Compound & Symmetry & Case & Theory & Remark & Result \\
\hline
rhombohedral Cu6 Pt1 & No. 148 & (10-11) surface, 12.9-Å-thick slab & DFT-HSE06 & doubtful: it includes the strain energy of another functional's geometry & surface energy σ 1.53 J/m2 \\
orthorhombic Au3 Pt1 & No. 47 & - & DFT-r2SCAN & - & formation energy from the elements 0.02 eV atom⁻¹ \\
Mo3S5Se & P3m1 & neutral Mo-on-S antisite (site 3 of 5), 36-atom cell, from the pure elements & r2SCAN+rVV10 & - & ΔE_f 5.19 eV \\
MgGeF4 & P1 & - & rVV10 & without LO-TO splitting & maximum zone-center phonon frequency (no LO-TO splitting) 524 cm^-1 \\
Zr3Nb2Sn3 & P63/mcm & neutral Sn interstitial, 32-atom cell & TM & - & electronic density of states near the Fermi level (within about 0.4 eV) 0.575 states/eV per atom \\
monoclinic F3 In1 Tl1 & No. 12 & (110) surface, 8.4-Å-thick slab & vdW-DF-cx & - & CBM depth below vacuum 3.29 eV \\
orthorhombic C2 Cr1 U1 & No. 62 & silicon incorporated on the carbon sublattice (6-fold site), 1/16 substitution & HSE12 & - & electronic density of states near the Fermi level (within about 0.4 eV) 0.364 states/eV per atom \\
tetragonal Ga1 In1 P2 & No. 115 & silicon incorporated on the phosphorus sublattice (next to 4 In), 1/12 substitution & OFR2 & doubtful: it includes the strain energy of another functional's geometry & ΔE_sub 1.66 eV \\
orthorhombic Ge4 Mo1 Ti1 & No. 22 & - & DFT-PBEsol & - & formation energy from the elements -0.34 eV atom⁻¹ \\
tetragonal Co3 Fe5 Pt2 & No. 123 & - & DFT-HSE06 & - & magnetization M 2.23 μB/atom \\
cubic Co1 Ga1 Sc2 & No. 225 & neutral scandium-on-gallium antisite defect, supercell of 32 atoms & DFT-r2SCAN & not the ground state & mean radial shift ⟨Δr⟩ of the defect's first neighbours (negative if inward) 0.088 Å; largest displacement magnitude among host-lattice atoms 0.088 Å \\
triclinic Ba2 S3 Se1 & No. 1 & - & DFT-PBEsol & doubtful & mean electronic dielectric constant ε_∞ 6.474; polarization-averaged long-wavelength refractive index 2.544 \\
monoclinic Mn2 S4 Ti1 & No. 12 & - & DFT-PBEsol & - & electronic density of states near the Fermi level (within about 0.2 eV) 0.656 states/eV per atom; spin polarization near the Fermi level -10.03 %; G_Hill 60.79 GPa; VRH-averaged elastic modulus E 146.2 GPa; maximum local spin moment 2.405 μB; polycrystalline Poisson's ratio ν (Hill average) 0.203 \\
tetragonal Al2 Cu1 Fe1 Ir2 Ti2 & No. 115 & - & r2SCAN+rVV10 & - & electronic density of states near the Fermi level (within about 0.4 eV) 0.392 states/eV per atom \\
tetragonal Al5 Co1 Cu2 Ni2 & No. 99 & - & PBEsol+DMFT & - & long-time d-shell moment in the paramagnet (maximum over sites) 0.274 μB; largest unscreened (instantaneous) d-shell local moment 1.313 μB; effective mass enhancement 1.344 \\
Y10In3Sn3 & P-62m & neutral In vacancy, 32-atom cell & DFT-r2SCAN & - & mean radial shift ⟨Δr⟩ of the defect's first neighbours (negative if inward) 0.030 Å; largest displacement magnitude among host-lattice atoms 0.140 Å \\